{"compound": "the gas-phase reaction GeF4 + H2O → GeF3(OH) + HF", "method": "PBE0-D3(BJ)", "remark": "not checked against measurements", "ΔH_rxn at 298 K [kJ/mol]": 10.6, "reaction entropy change at 298 K, 1 bar [J/(mol K)]": 20}
{"compound": "gas-phase reaction SiCl(CH3)3 + Si(OH)(OSiH3)3 → Si(CH3)3(OSi(OSiH3)3) + HCl", "system": "second reactant: a molecular model of a lone silanol; surface modeled: silica", "method": "PW6B95-D3(BJ)//ωB97X-D3(BJ)", "remark": "not checked against measurements", "Δ_rH(298 K) [kJ/mol]": -21.3}
{"compound": "gas-phase reaction SbH2(NEt2) → SbH3 + EtN=CHMe", "method": "CCSD(T)//PBE0-D3(BJ)", "remark": "not checked against measurements", "ΔH_rxn at 298 K [kJ/mol]": 49.8}
{"compound": "gas-phase reaction Sc(MeCp)3 → Sc(cyclo[C(CH2)CHCHCHCH])(MeCp) + MeCpH", "system": "MeCpH: 1-methylcyclopentadiene", "method": "ωB97M(2)//PBE0-D3(BJ)", "remark": "not checked against measurements", "Δ_rH(298 K) [kJ/mol]": 206.8}